Simulation summary

crystal; symmetry; functional; G [GPa]; Young's modulus of elasticity [GPa]
Bi3In4; I-43d; r2SCAN; 12; 33
Cs2CdGeSe4; I-42m; r²SCAN+rVV10; 12; 30